Computed values

HSE06 hybrid DFT predicts that Sc on Si's site next to interstitial C in 4H-SiC in P63mc (in its lowest form at each charge) (remark: not checked against measurements) has a defect relaxation volume in charge state -1 at E_F = E_VBM of 19.5 Å3, a relaxation volume for q = -1, E_F at the CBM of 19.1 Å3, a sensitivity of the defect formation energy to biaxial tensile strain in the (001) plane, charge state -1, electron chemical potential at the VBM of -630 meV/%, a strain sensitivity of the defect formation energy under [100] uniaxial tensile stress, signed minimum over orientations (q = -1, Fermi level at VBM) of -296 meV/% and a formation energy change per unit tensile strain under [100] uniaxial stress, highest value over orientations, q = -1, E_F at the valence band maximum of -156 meV/%. DD-r2SCAN gives In on the Ga site paired with the H interstitial in hexagonal gallium mononitride (lowest-energy configuration for each charge state) (remark: not checked against measurements) a defect relaxation volume in charge state -1 at E_F = E_VBM of 11.1 Å3, a relaxation volume for q = -1, E_F at the CBM of 5.0 Å3, a sensitivity of the defect formation energy to biaxial tensile strain in the (001) plane, charge state -1, electron chemical potential at the VBM of -160 meV/%, a strain sensitivity of the defect formation energy under [100] uniaxial tensile stress, signed minimum over orientations (q = -1, Fermi level at VBM) of -57 meV/% and a formation energy change per unit tensile strain under [100] uniaxial stress, highest value over orientations, q = -1, E_F at the valence band maximum of -47 meV/%. HSE06 hybrid DFT predicts that the La interstitial in cubic yttrium sesquioxide in Ia-3 (most stable configuration on the diffusion path) (remark: not checked against measurements) has a defect relaxation volume in charge state +3 at E_F = E_VBM of 18.1 Å3 and a relaxation volume for q = +3, E_F at the CBM of 32.0 Å3. r2SCAN meta-GGA gives the Au interstitial in corundum (aluminum(III) oxide) (lowest-energy configuration for each charge state) (remark: not checked against measurements) a defect relaxation volume in charge state +1 at E_F = E_VBM of 24.5 Å3, a relaxation volume for q = +1, E_F at the CBM of 32.4 Å3, a sensitivity of the defect formation energy to biaxial tensile strain in the (001) plane, charge state +1, electron chemical potential at the VBM of -389 meV/%, a strain sensitivity of the defect formation energy under [100] uniaxial tensile stress, signed minimum over orientations (q = +1, Fermi level at VBM) of -167 meV/% and a formation energy change per unit tensile strain under [100] uniaxial stress, highest value over orientations, q = +1, E_F at the valence band maximum of -121 meV/%.